{"formula": "RbAgSeTe₂", "sg": "C2/c, #15", "xc": "MACE-MPA-0 (machine-learned potential)", "formation energy from the elements [eV atom⁻¹]": -0.4}
{"formula": "Co₂NiGe₂ (cobalt nickel germanide)", "sg": "R3m, #160", "case": "ε = +1.6% along [11-20], all other strain components zero", "xc": "SevenNet-l3i5 (machine-learned potential)", "ΔE vs. the undeformed cell [meV per atom]": 2.427, "stress along the uniaxial loading direction (positive for tension) [GPa]": 3.924}
{"formula": "Pb₂AlTaO₆ (lead aluminum tantalum oxide)", "sg": "Fm-3m, #225", "xc": "LDA", "formation energy from the elements [eV atom⁻¹]": -2.5}
{"formula": "intermetallic TiRh₅", "sg": "Cmmm, #65", "case": "P = 5 GPa", "xc": "r²SCAN", "electronic DOS in a window of about ±0.2 eV centered on the Fermi energy [states/eV per atom]": 0.998}
{"formula": "SrCa₃Te₃S", "sg": "Amm2, #38", "xc": "GGA-PBEsol", "hole effective mass (harmonic mean over directions) [mₑ]": 0.360, "Voigt–Reuss–Hill shear modulus [GPa]": 27.05, "VRH Young's modulus [GPa]": 67.05, "ω_max(Γ) of the simulation cell [1/cm]": 236.1, "SrCa₃S₄–SrCa₃Te₄ mixing energy (Cmmm endmembers as reference) [meV per atom]": 39.73, "Poisson's ratio from the Hill-averaged bulk and shear moduli": 0.240}
{"formula": "Cs3Au3P2", "sg": "R-3m", "case": "+1.5% uniaxial strain along [11-20]", "xc": "HSE06", "minimum optical phonon frequency ω_min at the Γ point (imaginary modes negative) [1/cm]": 26.33}
{"formula": "MgGeP2O8", "sg": "C2/m", "xc": "r²SCAN", "total (electronic + ionic) dielectric constant": 8}
{"formula": "intermetallic YHfInAl", "sg": "P4mm, #99", "xc": "HSE06", "bulk elastic modulus [GPa]": 83}
{"formula": "NaLiAu2F8", "sg": "C2/m", "case": "+2.4% biaxial strain in the (001) plane", "xc": "HSE06", "minimum optical phonon frequency ω_min at the Γ point (imaginary modes negative) [1/cm]": -106.9}
{"formula": "KTe (potassium telluride)", "sg": "Pbam, #55", "case": "(001) plane strained biaxially by -0.8%", "xc": "GGA-PBEsol", "ΔE vs. the undeformed cell [meV per atom]": 0.460, "average in-plane normal stress (+ tensile, − compressive) [GPa]": -0.276}
{"formula": "B₃P₂Sb", "sg": "P3m1, #156", "case": "(0001) plane strained biaxially by +1.5%", "xc": "revTPSS", "ΔE vs. the undeformed cell [meV per atom]": 6.347, "average in-plane normal stress (+ tensile, − compressive) [GPa]": 4.874}
{"formula": "intermetallic RhNi₂Zn₃", "sg": "P4/mmm, #123", "xc": "r²SCAN", "formation energy from the elements [eV atom⁻¹]": -0.3}
{"formula": "TaNbC₂ (tantalum niobium carbide)", "sg": "Pmmn, #59", "xc": "LDA", "electronic DOS in a window of about ±0.2 eV centered on the Fermi energy [states/eV per atom]": 0.318}
{"formula": "intermetallic Sc₃AlPb", "sg": "Pm-3m, #221", "xc": "GGA-PBEsol", "remark": "without LO-TO splitting", "maximum zone-center phonon frequency (no LO-TO splitting) [1/cm]": 443}
{"formula": "MgZn₅S₄Se₂", "sg": "P3m1, #156", "case": "under biaxial strain of +2% in the (0001) plane, other dimensions fixed", "xc": "DD-PBE0", "calculated E_g (direct) [eV]": 2.844}
{"formula": "intermetallic Sc₂AgGa₃", "sg": "Pmm2, #25", "case": "P = 16 GPa", "xc": "GGA-PBEsol", "V/N [Å³/atom]": 15}